Calculated properties

| formula | space group | theory | result |
|---|---|---|---|
| LaMg9Ag2 | I41/amd | r2SCAN | resistivity–mean free path product along the worst axis 31.2 ×10⁻¹⁶ Ω m² |
| Nb2Ru3In | P4/mmm | r2SCAN | resistivity–mean free path product along the worst axis 213 ×10⁻¹⁶ Ω m² |
| Pt11In5 | P2/m | r2SCAN | resistivity–mean free path product along the worst axis 33.7 ×10⁻¹⁶ Ω m² |
| Sc4NbN5 | Immm | r2SCAN | resistivity–mean free path product along the worst axis 128 ×10⁻¹⁶ Ω m² |
| Ba2RhPt3Ge4 | P-4m2 | r2SCAN | resistivity–mean free path product along the worst axis 60.2 ×10⁻¹⁶ Ω m² |
| Co2Al9 | P21/c | r2SCAN | resistivity–mean free path product along the worst axis 38.9 ×10⁻¹⁶ Ω m² |
| Fe5Co2Ni3 | C2/m | r2SCAN | resistivity–mean free path product along the worst axis 12.3 ×10⁻¹⁶ Ω m²; degree of spin polarization of the current 86 % |
| Ti2Rh2Zn3 | C2/m | r2SCAN | resistivity–mean free path product along the worst axis 23.7 ×10⁻¹⁶ Ω m² |
| ZrZnGa6 | Cmmm | r2SCAN | resistivity–mean free path product along the worst axis 17.0 ×10⁻¹⁶ Ω m² |
| Ag5GaAl2 | Pbam | r2SCAN | resistivity–mean free path product along the worst axis 13.3 ×10⁻¹⁶ Ω m² |
| La4SnTe3 | I4/mmm | r2SCAN+rVV10 | resistivity–mean free path product along the worst axis 27.1 ×10⁻¹⁶ Ω m² |
| CaPt2Au4 | I4/mmm | r2SCAN | resistivity–mean free path product along the worst axis 23.7 ×10⁻¹⁶ Ω m² |